DFT results

Crystal	Theory	Remark	Activation energy E_a (reference: reactants adsorbed separately) [eV]
surface reaction Sc(C2H5)Cl2(ads) + H(ads) → ScCl2(ads) + C2H6(ads) on Al/Sc-terminated Al3Sc(111)	RPBE//rev-vdW-DF2	-	1.18
elementary step Al(C2H5)2* + TaI5* → Al(C2H5)2I* + TaI4* on Al-terminated Al3Ta(110)	r²SCAN+rVV10//rev-vdW-DF2	the same calculation in rev-vdW-DF2 missed its lab check; a lower minimum lies just before the saddle; further bonds break past the saddle; the top lies below the separated reactants or products	-0.27
the reaction Ru(CH3)Cl3* + H* → RuCl3* + CH4* on Ru(0001)	optB88-vdW//rev-vdW-DF2	the same calculation in rev-vdW-DF2 missed its lab check; the saddle is only one stage's, and another may be higher; DFT didn't follow the whole path	0.59
Al(CH3)(ad) + H(ad) → Al(ad) + CH4(ad) on Al/Rh-terminated RhAl(110)	RPBE//rev-vdW-DF2	-	1.94
the reaction C2H5* + O* → CH3CH* + OH* on Cu(111)	rev-vdW-DF2	this method missed its lab check	1.08
reaction Ti(CH3CH(CH3)O)N* + H* → TiN* + CH3CH(CH3)OH* on N/Ti-terminated TiN(100)	optB88-vdW//rev-vdW-DF2	the same calculation in rev-vdW-DF2 missed its lab check; the saddle is only one stage's, and another may be higher; DFT didn't follow the whole path	1.95
elementary step MoO2Cl2* + SiH3* → MoO2Cl* + SiH3Cl* on Si-terminated Mo3Si(110)	r²SCAN+rVV10//rev-vdW-DF2	the same calculation in rev-vdW-DF2 missed its lab check	0.94
conversion of IrH(PF3)4* + H* into Ir(PF3)4* + H2* on the Si-terminated IrSi(011) slab (bulk cell with b < a < c)	optB88-vdW//rev-vdW-DF2	the same calculation in rev-vdW-DF2 missed its lab check	0.99